Simulation summary

r2SCAN+rVV10//rev-vdW-DF2 gives CH$_{3}$CH$_{2}$I* → C$_{2}$H$_{5}$* + I* on Mo(110) precovered with 10.7 O/nm² (slab area 1.12 × 10⁻¹⁴ cm² per cell) (remark: the same calculation in rev-vdW-DF2 missed its lab check on clean surfaces' barriers; the layer has a lower arrangement that the search missed; the barrier may be too high, as the path starts above the reactants' lowest state; the layer rearranges into a higher form than its reference, and a lower one may exist; any barrier to entering the layer is left out) a TS energy vs. gas-phase reactant of -0.55 eV.
r2SCAN predicts that an O atom (bonded to 2 In and 1 Ga; 3.10 Å from the defect) at an O vacancy holding one H (charge +1; as H on metal; the missing O was bonded to 1 In and 2 Ga; nearest metals Ga at 1.6 Å, In at 2.2 Å, Ga at 2.8 Å, In at 3.4 Å and Ga at 3.6 Å) in non-crystalline In-Ga oxide of metal composition In:Ga = 1:1 (remark: not checked against measurements; a learned potential made the glass; includes a lasting rearrangement of the glass; without the cell's charged background, about 0.2 eV higher per unit of positive charge; with the core hole its sign may differ) has an initial-state oxygen 1s core-electron binding energy minus its mean value in the film without defects of -0.34 eV and an O 1s binding energy shift in the initial-state approximation, relative to the same atom without the defect of -0.02 eV.
DD-PBE0 on HSE06 geometries gives Ge on Al's site next to Si on Al's site in α-Al2O3 (R-3c) (charge +1, spin 1/2, about C1 symmetry, nucleus: O with 3 Al at 1.85 to 1.98 Å and 1 Ge at 1.95 Å, 1.95 Å from the atom with the most spin) (remark: this charge is never the stable one) a ¹⁷O isotropic hyperfine coupling constant of -154 MHz, a ¹⁷O anisotropic hfi parameter (A∥ − a)/2 of -21.6 MHz, a C$_{Q}$(¹⁷O) of 2.78 MHz and a ∫(ρ↑ − ρ↓) dV over the atom's Voronoi cell of 0.128 electrons.
DD-r2SCAN gives substitutional silver on the gallium site (AgGa) in CuAu-I ordered In$_{0.5}$Ga$_{0.5}$As (P-4m2, No. 115) (ordered phase of the alloy, minimum-energy defect configuration at each q) (remark: the spin is unsure; not checked against measurements) a (-/0) charge transition level above the VBM of 0.18 eV, a rate of change with pressure of E$_{T}$ − E$_{V}$ for the (0/-1) level of 5 meV/GPa and a d[E$_{C}$ − ε(0/-1)]/dP of 95 meV/GPa.
TASK gives an As vacancy near the interface of pseudomorphic In$_{0.5}$Al$_{0.5}$As on In$_{0.5}$Ga$_{0.5}$As(001) (0.7 Å into the In0.5Ga0.5As from interface 1, at a site bonded to 1 Al + 1 Ga + 2 In) (remark: one site in one model; shallow levels aren't counted) an equilibrium charge state with E$_{F}$ = E$_{VBM}$ of In$_{0.5}$Ga$_{0.5}$As of 1 e and an equilibrium charge state with E$_{F}$ at the conduction band edge of In$_{0.5}$Ga$_{0.5}$As of -1 e.
HSE06 on r2SCAN geometries predicts that an In atom (bonded to 5 O; 2.57 Å from the defect) at interstitial H (charge -1; as a hydroxyl; nearest metals Zn at 2.4 Å, In at 2.6 Å, In at 2.7 Å, In at 3.0 Å and In at 3.3 Å) in amorphous In-Ga-Zn-O (In:Ga:Zn = 4:1:1) (remark: such values missed their lab check, which had only other elements; a learned potential made the glass; metals trap two of the electrons, and in HSE06 such forms are almost never as stable as charge +1; includes a lasting rearrangement of the glass) has a ¹¹⁵In C_Q of -143 MHz.
PBEsol on r2SCAN+rVV10 geometries gives a ferroelectric Pca2_1 ZrO$_{2}$(001) film sandwiched between W(110) electrodes under short-circuit conditions (8 cation planes thick, bcc W strained to fit the film, abrupt single-domain model, polarization counted from cubic fluorite, with 1/2 N added for each outermost cation at its top interface, polarized toward the top interface) (remark: the same calculation in HSE06 missed its lab check) an electron injection barrier at the electrode from which the polarization points away of 1.29 eV, an electron barrier Φ$_{e}$ at the interface with positive bound polarization charge of 1.23 eV, a hole barrier height for polarization directed away from the interface of 2.57 eV and a hole Schottky barrier height with polarization pointing toward the interface of 2.63 eV.
PBEsol predicts that indium cluster (n = 4) on a bare RuAl(110) substrate (energetically best mounded or standing shape) has a minimum In-In interatomic distance in the cluster of 2.89 Å, a min. distance to a surface ruthenium atom of 2.59 Å, a Q$_{Bader}$ of the cluster of 0.65 e, a cluster net spin magnetic moment from Hirshfeld analysis of 0.0 Bohr magnetons and a cluster–support adhesion energy, E$_{adh}$ (gas-phase cluster fixed in the adsorbed geometry as reference, positive for binding) of 8.07 eV.